α-aluminum oxide, Ge–F complex (Ge_{Al}–F_{O}), charge -1, spin 1/2, about C1 symmetry, nucleus: O with 3 Al at 1.77 to 1.87 Å, 2.72 Å from the atom with the most spin; r2SCAN on HSE06 geometries (remark: this charge is never the stable one); ¹⁷O quadrupole coupling constant: 3.30 MHz; N↑ − N↓ in the atom's Voronoi cell: 0.046 electrons